Computed values

Within r2SCAN, Ru substituting for Ga in zinc-blende GaSb in F-43m (1 in 16) is found to have a net spin moment of the cell of 1 μB and a largest spin moment on one atom of 0.563 μB. Within r2SCAN, ScIn5CN5 in P1, No. 1 (far pair) (remark: doubtful) is found to have an interaction energy of the pair (negative for attraction) of -0.574 eV. Zirconium replacing gallium (Zr_Ga) in ZnGa2O4 spinel (1 in 8) was studied in r2SCAN, where its lattice constant a equals 8.462 Å, its mean distance from the doped site to its 6 nearest neighbours equals 2.103 Å and its change in volume per atom equals 4.897 %. Within PBEsol, the (100) surface plane of Nb2W2Mo3 intermetallic in C2/m, No. 12 (14.9 Å film) is found to have a calculated band gap of 0.00 eV. Within PBEsol, the (110) surface plane of WNi3Zn2 intermetallic in P4/mmm, No. 123 (5.6 Å film) is found to have a work function of 4.63 eV. Within r2SCAN+rVV10, Pt2Se3Te in P2/m is found to have a density of states within about 0.4 eV of the Fermi level of 0.262 states/eV per atom. Within HSE06, zinc replacing aluminum (Zn_Al) (8-fold site) in BaGa4Al3 intermetallic in P4/mmm, No. 123 (16.7% Zn) (remark: doubtful: the k-mesh, or the interpolation on it, may be too coarse) is found to have a density of states within about 0.4 eV of the Fermi level of 0.216 states/eV per atom. Within r2SCAN, mercury at a substitutional site (Hg_In) in In in I4/mmm, No. 139 (1 in 32) is found to have a density of states within about 0.4 eV of the Fermi level of 0.404 states/eV per atom. Within r2SCAN, the (11-20) surface of Co2NiAl3 in P3m1 (4.0 Å film) is found to have a surface energy of 1.77 J/m2. A neutral manganese vacancy (V_Mn) in lanthanum manganese ruthenium carbide (LaMnRuC2) in I-4m2, No. 119 (25-atom cell) was studied in PBEsol, where its density of states within about 0.4 eV of the Fermi level equals 0.560 states/eV per atom, its net spin moment of the cell equals 0.001 μB, its largest spin moment on one atom equals 0.000 μB and its spin polarisation near the Fermi level equals -9.17 %. Within PBEsol, Mo4Cr3WMn4Al4 in P-43m is found to have a highest zone-centre vibration of the computed cell of 374.8 cm⁻¹, a Poisson's ratio (Hill average) of 0.310, a longitudinal speed of sound in a polycrystal of 6.456 km/s, a transverse speed of sound in a polycrystal of 3.385 km/s and an elastic Debye temperature of 477.9 K. Within MS-PBEl, hafnium zirconium gold nitride (Hf2ZrAuN) in P4/mmm, No. 123 is found to have a volume of 17.0 Å³/atom. Ni substituting for Pd in Y2Pd2In in P4/mbm (1 in 12) was studied in HSE06, where its substitution energy equals 1.25 eV. The (0001) surface of SrAg2S2 in P-3m1 (13.8 Å film) was studied in LDA, where its calculated smallest direct gap equals 0.608 eV. Within AM05, cobalt nickel arsenide (CoNiAs) in P-62m, No. 189 is found to have a density of states within about 0.2 eV of the Fermi level of 0.833 states/eV per atom. Within PET-MAD-S 1.6 (machine-learned potential), ZnGePAs in Cc, No. 9 is found to have a lowest optical phonon at the zone centre (negative if imaginary) of 85.54 cm⁻¹.